Calculated properties

r²SCAN gives orthorhombic GdNiGa2 in Cmmm a bulk modulus B0 of 102 GPa.

r2SCAN+rVV10 predicts that cubic Cd3BeTe4 in P-43m has a bulk modulus B0 of 46 GPa.

r²SCAN predicts that thiospinel magnesium thiochromite has a bulk modulus B0 of 88 GPa.

r2SCAN+rVV10 gives Ruddlesden-Popper Sr3Fe2O6 in I4/mmm a bulk modulus B0 of 124 GPa.

r²SCAN predicts that cubic WIr7 in Fm-3m has a bulk modulus B0 of 377 GPa.

r²SCAN gives orthorhombic Pt3Si a bulk modulus B0 of 221 GPa.

r2SCAN+rVV10 gives trigonal ordered HgTe0.2Se0.8 in P3m1 a bulk modulus B0 of 50 GPa.

r2SCAN+rVV10 gives Mg2Cu3Zn in P-3m1 a bulk modulus B0 of 95 GPa.

r²SCAN gives cubic Co2GaGe in Fm-3m a bulk modulus B0 of 182 GPa.

r²SCAN predicts that orthorhombic SrPd6Cu6 in Immm has a bulk modulus B0 of 137 GPa.

r²SCAN predicts that orthorhombic Sc3CuN in Imma has a bulk modulus B0 of 117 GPa.

r²SCAN gives hexagonal NaSrAs in P-62m a bulk modulus B0 of 37 GPa.

r²SCAN gives cubic Cu3SbS4 in P-43m a bulk modulus B0 of 77 GPa.

GGA-PBEsol predicts that Sr2V5O9 in P4/mmm has a bulk modulus B0 of 211 GPa.

r²SCAN predicts that monoclinic Sr2Pt2Ga in C2/c has a bulk modulus B0 of 73 GPa.

r2SCAN+rVV10 gives tetragonal Ce2BiN in P4/nmm a bulk modulus B0 of 61 GPa.

r2SCAN+rVV10 gives rhombohedral Sr2CuSi in R3m a bulk modulus B0 of 26 GPa.

r²SCAN gives natrotantite (Na2Ta4O11) a bulk modulus B0 of 166 GPa.

r²SCAN gives tetragonal Fe7Ni3 in P4/mmm a bulk modulus B0 of 183 GPa.

r2SCAN+rVV10 gives tetragonal Sr2CuO4 in I4/mmm a bulk modulus B0 of 126 GPa.

r²SCAN gives tetragonal NaAlSe2 in I4/mcm a bulk modulus B0 of 32 GPa.

r²SCAN gives tetragonal Y5Pd2Cd in I4/mcm a bulk modulus B0 of 60 GPa.

r²SCAN gives cubic CoAl2 in Fm-3m a bulk modulus B0 of 127 GPa.

r2SCAN+rVV10 predicts that cubic silicon tetrafluoride (SiF4) in I-43m has a bulk modulus B0 of 12 GPa.